Simulation summary

Ga1 In1 O4 Zn1 (space group #10), oxygen divacancy (V_O–V_O), cation-ordered structure, lowest-energy configuration for each charge state; DFT-HSE06 (remark: not checked against measurements); formation energy change ΔE_form of the defect in charge state 0 for a -1.5% hydrostatic change in cell volume -184 meV; formation energy at -2% (001) biaxial strain relative to the unstrained crystal, q = 0 -532 meV; formation energy change ΔE_form of the defect in charge state 0 (uniaxial stress ∥ [100], -1% strain) -87 meV
Al1 N1, strontium substituting for aluminum (Sr_Al), global-minimum configuration found for each charge state; DFT-HSE06 (remark: not checked against measurements); change in charged-state formation energy at E_F = VBM, q = -1, hydrostatic ΔV/V = -1.5% 336 meV; change in charged-state formation energy at E_F = VBM, q = -1, hydrostatic ΔV/V = +1.5% -332 meV; formation enthalpy change of the defect in charge state -1 with -2% equibiaxial strain in the (001) plane, Fermi energy at the valence-band edge 877 meV; formation enthalpy change of the defect in charge state -1 with +2% equibiaxial strain in the (001) plane, Fermi energy at the valence-band edge -936 meV; formation energy at -1% strain under [100] uniaxial stress relative to the unstrained crystal, charge state -1, energetically most favourable orientation, Fermi level at the valence band maximum 161 meV; formation energy at +1% strain under [100] uniaxial stress relative to the unstrained crystal, charge state -1, energetically most favourable orientation, Fermi level at the valence band maximum -170 meV
β-SiC, molybdenum substituting for silicon (Mo_Si), global-minimum configuration found for each charge state; DFT-HSE06 (remark: not checked against measurements); formation energy change ΔE_form of the defect in charge state 0 for a -1.5% hydrostatic change in cell volume 165 meV; formation energy change ΔE_form of the defect in charge state 0 for a +1.5% hydrostatic change in cell volume -159 meV; formation energy shift for q = 0 under -2% in-plane biaxial strain on (001), energetically preferred orientation 275 meV; formation energy shift for q = 0 under +2% in-plane biaxial strain on (001), energetically preferred orientation -294 meV; formation enthalpy change of the defect in charge state 0 with uniaxial loading along [110] to -1% strain, preferred orientation 73 meV; formation enthalpy change of the defect in charge state 0 with uniaxial loading along [110] to +1% strain, preferred orientation -78 meV
Si, carbon interstitial defect (Cᵢ), global-minimum configuration found for each charge state; DFT-HSE06; formation energy change ΔE_form of the defect in charge state 0 for a -1.5% hydrostatic change in cell volume 72 meV; formation energy change ΔE_form of the defect in charge state 0 for a +1.5% hydrostatic change in cell volume -71 meV; formation energy shift for q = 0 under -2% in-plane biaxial strain on (001), energetically preferred orientation -252 meV; formation energy shift for q = 0 under +2% in-plane biaxial strain on (001), energetically preferred orientation -362 meV; formation enthalpy change of the defect in charge state 0 with uniaxial loading along [110] to -1% strain, preferred orientation -107 meV; formation enthalpy change of the defect in charge state 0 with uniaxial loading along [110] to +1% strain, preferred orientation -78 meV
alpha-quartz SiO2 (space group P3221), N on O's site next to interstitial F, in its lowest form at each charge; DFT-HSE06 (remark: the supercell may bias an open shell's anisotropy; not checked against measurements); change in charged-state formation energy at E_F = VBM, q = +1, hydrostatic ΔV/V = -1.5% 27 meV; change in charged-state formation energy at E_F = VBM, q = +1, hydrostatic ΔV/V = +1.5% -20 meV; formation enthalpy change of the defect in charge state +1 with -2% equibiaxial strain in the (001) plane, Fermi energy at the valence-band edge 68 meV; formation enthalpy change of the defect in charge state +1 with +2% equibiaxial strain in the (001) plane, Fermi energy at the valence-band edge -31 meV; formation energy at -1% strain under [100] uniaxial stress relative to the unstrained crystal, charge state +1, energetically most favourable orientation, Fermi level at the valence band maximum 6 meV; formation energy at +1% strain under [100] uniaxial stress relative to the unstrained crystal, charge state +1, energetically most favourable orientation, Fermi level at the valence band maximum -6 meV
monoclinic HfO2 (space group P21/c), Rh on Hf's site, in its lowest form at each charge; DFT-HSE06 (remark: the supercell may bias an open shell's anisotropy; not checked against measurements); formation energy change ΔE_form of the defect in charge state 0 for a -1.5% hydrostatic change in cell volume -44 meV; formation energy change ΔE_form of the defect in charge state 0 for a +1.5% hydrostatic change in cell volume 41 meV; formation energy at -2% (001) biaxial strain relative to the unstrained crystal, q = 0 -281 meV; formation energy at +2% (001) biaxial strain relative to the unstrained crystal, q = 0 182 meV; formation energy change ΔE_form of the defect in charge state 0 (uniaxial stress ∥ [100], -1% strain) -6 meV; formation energy change ΔE_form of the defect in charge state 0 (uniaxial stress ∥ [100], +1% strain) 9 meV
β-Si₃N₄, germanium substituting for silicon (Ge_Si), global-minimum configuration found for each charge state; DFT-HSE06 (remark: not checked against measurements); change in charged-state formation energy at E_F = VBM, q = -2, hydrostatic ΔV/V = -1.5% 150 meV; change in charged-state formation energy at E_F = VBM, q = -2, hydrostatic ΔV/V = +1.5% -164 meV; formation enthalpy change of the defect in charge state -2 with -2% equibiaxial strain in the (001) plane, Fermi energy at the valence-band edge 419 meV; formation enthalpy change of the defect in charge state -2 with +2% equibiaxial strain in the (001) plane, Fermi energy at the valence-band edge -549 meV; formation energy at -1% strain under [100] uniaxial stress relative to the unstrained crystal, charge state -2, energetically most favourable orientation, Fermi level at the valence band maximum -34 meV; formation energy at +1% strain under [100] uniaxial stress relative to the unstrained crystal, charge state -2, energetically most favourable orientation, Fermi level at the valence band maximum -161 meV
HfSiO4 (space group I41/amd), B on Si's site next to interstitial H, in its lowest form at each charge; DFT-HSE06 (remark: the pair may not be bound; not checked against measurements); change in charged-state formation energy at E_F = VBM, q = -2, hydrostatic ΔV/V = -1.5% 64 meV; change in charged-state formation energy at E_F = VBM, q = -2, hydrostatic ΔV/V = +1.5% -81 meV; formation enthalpy change of the defect in charge state -2 with -2% equibiaxial strain in the (001) plane, Fermi energy at the valence-band edge -12 meV; formation enthalpy change of the defect in charge state -2 with +2% equibiaxial strain in the (001) plane, Fermi energy at the valence-band edge -79 meV; formation energy at -1% strain under [100] uniaxial stress relative to the unstrained crystal, charge state -2, energetically most favourable orientation, Fermi level at the valence band maximum -28 meV; formation energy at +1% strain under [100] uniaxial stress relative to the unstrained crystal, charge state -2, energetically most favourable orientation, Fermi level at the valence band maximum -46 meV